1. Ca₂O₆SrTe (R-3), O-site F, 1-in-18 replacement: DD-r2SCANH computed E_LUMO − E_HOMO 3.237 eV, net spin magnetic moment per cell 1 Bohr magnetons, maximum site-projected spin moment 0.156 Bohr magnetons
2. TiMnRhSn (F-43m), Cd substituting for Mn, 1 in 8: r2SCAN (remark: doubtful: the moment doesn't fit the electron count, so bands are partly filled on this k-mesh) computed E_LUMO − E_HOMO 0.000 eV
3. InGa6Sb7 (P1): vdW-DF3-opt1 computed E_LUMO − E_HOMO 0.000 eV
4. As₄In₇P₃ (R3): optPBE-vdW computed E_LUMO − E_HOMO 0.000 eV
5. AuBi₂K₅ (R-3m): LDA computed E_LUMO − E_HOMO 0.152 eV
6. Ag2SnSe3 (Fdd2): LDA (remark: doubtful: the k-points may have missed a band edge, or a crossing of bands) computed E_LUMO − E_HOMO 0.051 eV
7. As₃GaIn₅P₃ (Pm), neutral vacancy on the P sublattice (site 1 of 3), supercell size: 24 atoms: r2SCAN+rVV10 computed E_LUMO − E_HOMO 0.000 eV
8. Ge₈Si₇Sn (P-42m), neutral vacancy on the Si sublattice (site 4 of 4), supercell size: 32 atoms: LDA computed E_LUMO − E_HOMO 0.000 eV
9. thortveitite-type indium germanate (C2/m), Ge-site Cr, 1-in-8 replacement: evGW@r2SCAN computed E_LUMO − E_HOMO 2.710 eV
10. As₄Ga₃In (P3m1), neutral vacancy on the In sublattice, supercell size: 32 atoms: LDA computed E_LUMO − E_HOMO 0.000 eV
11. Al₅As₄GaSb₂ (P3m1), neutral vacancy on the Sb sublattice (site 1 of 2), supercell size: 48 atoms: PBEsol (remark: doubtful: the moment doesn't fit the electron count, so bands are partly filled on this k-mesh) computed E_LUMO − E_HOMO 0.000 eV
12. Sb₂Se₂Te (R-3m), Se-site P, 1-in-14 replacement: HSE06+D3(BJ) computed E_LUMO − E_HOMO 0.000 eV
13. pyrite-type SnO2 (Pa-3), Ir substituting for Sn, 1 in 8: HSE06 computed E_LUMO − E_HOMO 1.457 eV, net spin magnetic moment per cell 1 Bohr magnetons, maximum site-projected spin moment 0.732 Bohr magnetons
14. copper selenate (C2/c): N12 computed E_LUMO − E_HOMO 0.613 eV
15. YMnAlS4 (Imma), Ge substituting for Al, 1 in 4: HSE06 (remark: not the ground state; doubtful: the moment doesn't fit the electron count, so bands are partly filled on this k-mesh) computed E_LUMO − E_HOMO 0.000 eV, net spin magnetic moment per cell 19.5 Bohr magnetons, maximum site-projected spin moment 4.495 Bohr magnetons
16. In5Ga2P5As2 (Cm), neutral As vacancy (next to 3 Ga and 1 In), 42-atom cell: r2SCAN computed E_LUMO − E_HOMO 0.000 eV
17. Ga5Al3As6Sb2 (Pm), neutral As vacancy (site 6 of 6), 32-atom cell: sX-LDA (remark: doubtful: a missing or small moment may come from starting with too little spin, or none) computed E_LUMO − E_HOMO 0.000 eV, net spin magnetic moment per cell 0.000 Bohr magnetons, maximum site-projected spin moment 0.000 Bohr magnetons
18. Al6NAsSb4 (C2): r2SCAN+SOC computed E_LUMO − E_HOMO 0.111 eV
19. AgBaSSe₂Y (Cmcm), Se-site Sb, 1-in-12 replacement: HSE06 computed E_LUMO − E_HOMO 0.000 eV
20. MoSe₂Te₄W₂ (P3m1), neutral vacancy on the W sublattice (next to 6 Se), supercell size: 36 atoms: HSE06 (remark: doubtful: the moment doesn't fit the electron count, so bands are partly filled on this k-mesh) computed E_LUMO − E_HOMO 0.000 eV, net spin magnetic moment per cell 1.5 Bohr magnetons, maximum site-projected spin moment 0.173 Bohr magnetons
21. InAlB2P4 (Pmm2), neutral P vacancy (site 1 of 3), 32-atom cell: HISS computed E_LUMO − E_HOMO 0.000 eV, net spin magnetic moment per cell 1 Bohr magnetons, maximum site-projected spin moment 0.179 Bohr magnetons
22. Sr2RuAgO6 (R3): optPBE-vdW computed E_LUMO − E_HOMO 0.000 eV
23. SeTeZr (P2₁/m), Te-site Br, dopant: Br, 6.25%: LDA computed E_LUMO − E_HOMO 0.000 eV
24. AlInPSb (Cm), neutral vacancy on the Al sublattice (site 3 of 4), supercell size: 32 atoms: LDA computed E_LUMO − E_HOMO 0.000 eV